Calculated properties

transition-state theory on rev-vdW-DF2//r2SCAN+rVV10 predicts that the reaction [C4H9S]* + Si(NCO)4 → NCO* + [C4H9S]Si(NCO)3 at a full inhibitor layer of butanethiol (bound by BuSH → C4H9S* + ½ H2; 5.9 per nm²), less one molecule per cell, on bare Mo(110) (1.54 nm² cell, gas at 10 Pa) (remark: not checked against measurements; from a constrained structure, not a true saddle; the separated products may be too high; the top may be a constrained point on the way into the layer; with estimated vibrations) has a log10 of the net rate per site in s⁻¹, ignoring competing reactions (150 °C) of -18.4, a log10 of the net rate per site in s⁻¹, ignoring competing reactions (250 °C) of -16.1 and a log10 of the net rate per site in s⁻¹, ignoring competing reactions (350 °C) of -14.5.